DFT results

Task: estimate the GGA-PBE result for RuNi₃Si₈ in C2/m.
Answer: average nearest-neighbor distance at the 8-coordinate Ni site 2.363 Å

Q: What does GGA-PBEsol give for NiIn₄AuSn₄ in C2?
A: The average nearest-neighbor distance at the 8-coordinate Ni site is 2.676 Å.